Calculated properties

1. oxidation of the Si-H bond of SiH(NH2)2-H by the HO2⁻ anion in aqueous solution, SiH(NH2)2-H modelling H-rich nitride or polysilazane, +3 explicit H₂O, c(etchant) = 1 mol/L, stepwise oxidation, alternative to the most favorable path found: LC-ωPBE-D3(BJ)/SMD//B3LYP-D4 (remark: this method missed its lab check) Gibbs energy barrier at 25 °C (largest rise from the reactants or any minimum reached first) 94.5 kJ/mol
2. AbC CaB-derived PtSSe/ZrS2 bilayer with the upper PtSSe layer translated by 5/12 of the long diagonal, Se-Pt-S from the bottom, site labels read bottom to top with capitals for anions, layers strained to one common lattice, AbC AbC stacking at 1/3: r²SCAN+rVV10 (remark: not checked against measurements) energy relative to AbC AbC stacking 12.28 meV per unit cell, interlayer spacing between the facing atomic planes 3.104 Å, electrostatic potential step (vacuum above minus below) -663.0 mV
3. interstitial H in amorphous In-Ga-Sn oxide (In:Ga:Sn = 4:1:1), 155-atom sample no. 2: HISS + transition-state theory with r²SCAN prefactors (remark: a learned potential made the glass; the activation energy is too high, to judge by measurements on In-Ga-Zn oxides) log10 of the defect's diffusivity in cm²/s (charge +1, at 100 °C) -18.2, log10 of the defect's diffusivity in cm²/s (charge +1, at 200 °C) -14.8, log10 of the defect's diffusivity in cm²/s (charge +1, at 300 °C) -12.6, log10 of the defect's diffusivity in cm²/s (charge +1, at 400 °C) -11.0
4. non-crystalline In–Ga–Zn oxide with [In]:[Ga]:[Zn] = 3:1:1, metal atom (of those within 4 Å) whose 1s level changes most at an O vacancy (charge +2): LAK on r²SCAN geometries (remark: such values missed their lab check; a learned potential made the glass; some sites include a lasting rearrangement of the glass) size of the quadrupole coupling C_Q of ⁶⁷Zn (mean over 8 sites where that is Zn) 42.1 MHz, size of the quadrupole coupling C_Q of ⁶⁷Zn (lowest of 8 sites where that is Zn) 22.3 MHz, size of the quadrupole coupling C_Q of ⁶⁷Zn (highest of 8 sites where that is Zn) 52.6 MHz, scatter (1σ) of the size of the quadrupole coupling C_Q of ⁶⁷Zn (over 8 sites where that is Zn) 10.7 MHz, size of the quadrupole coupling C_Q of ⁶⁷Zn (mean over the 3 sites where it's bonded to 3 O) 48.5 MHz, size of the quadrupole coupling C_Q of ⁶⁷Zn (mean over the 5 sites where it's bonded to 4 O) 38.3 MHz
5. silicon carbodiimide nitride [Aea2, #41], Ag_Si, chemical potentials referenced to the elemental phases: HSE06 (remark: not checked against measurements) formation energy with Fermi level at valence band top (charge -3) 17.21 eV
6. gas-phase silylation SiH(N(CH3)2)3 + Si2H6 → CH3N(CH3)SiH(SiH3)N(CH3)CH3 + SiH3N(CH3)2: ωB97M-V//ωB97X-D3(BJ) (remark: not checked against measurements) activation enthalpy at 298 K (from separated reactants, singlet path) 159.8 kJ/mol
7. the gas-phase oxidative addition Ru(cymene) + PH3 → RuH(cymene)(PH2), cymene: p-cymene: ωB97X-V Hirshfeld charge on the Ru in the first reactant 0.19 e
8. OH-terminated α-cristobalite SiO2(101) bearing 4.9 single Si–OH groups per square nanometer, N atom (in C6H16HfN2O; bonded to 2 C and Hf; N-C 1.44 to 1.45 Å, N-Hf 2.16 Å) of the adsorbed product of the step O-Hf(NEtMe)3* + O → O-HfO(NEtMe)2* + NEtMe (earlier: Hf(NEtMe)4 binds at O-H and loses NEtMe as HNEtMe), areal coverage of 0.61 per square nanometer: r²SCAN on r²SCAN+rVV10 geometries (remark: the product may have lower forms; less sure, as electrons probably drifted into a level that the hole pulls down) Bader charge of N (with the core hole, counting its charge) -1.20 e, local spin moment of N (with the core hole) 0.03 μB, adsorbate's gain of Bader electrons with the core hole (which overstates the charge transfer) 0.15
9. non-crystalline In–Ga–Zn oxide with [In]:[Ga]:[Zn] = 2:3:1, O atom (bonded to 1 In and 2 Ga; 2.73 Å from the defect) (the higher in shift of 2 such) at an O vacancy holding two H (charge +2; as one H on metal and a hydroxyl; the missing O was bonded to 1 In, 2 Ga and 1 Zn; nearest metals Ga at 1.8 Å, Ga at 2.3 Å, In at 2.4 Å, Zn at 2.8 Å and Ga at 3.4 Å): r2SCAN (remark: not checked against measurements; a learned potential made the glass; without the cell's charged background, about 0.2 eV higher per unit of positive charge; with the core hole its sign may differ) initial-state O 1s binding-energy shift (relative to its element's mean in the defect-free film) -0.31 eV, initial-state O 1s binding-energy shift (relative to the same atom without the defect) 0.23 eV
10. single Co adatom on Ge-substituted Ru(0001) (Ge in 1/4 of the top layer): transition-state theory on PBEsol (remark: not checked against measurements; the added element's arrangement is assumed) rate per path of hopping in the easiest direction (25 °C) 1e+07 s⁻¹, rate per path of hopping in the easiest direction (100 °C) 1.3e+08 s⁻¹, rate per path of hopping in the easiest direction (250 °C) 2.4e+09 s⁻¹, rate per path of hopping in the easiest direction (400 °C) 1.2e+10 s⁻¹
11. AbbA BccB AbbA BaaB-stacked 4-layer GaSe, registry given bottom first, anions in caps: optB86b-vdW (remark: not checked against measurements; sensitive to the choice of valence shells) interlayer binding energy (per interface) 18.68 meV/Å²
12. Nb4N3 [I4/mmm, #139], Sn_i: optB86b-vdW on r²SCAN geometries (remark: not checked against measurements) solution energy (against bulk Sn) 7.16 eV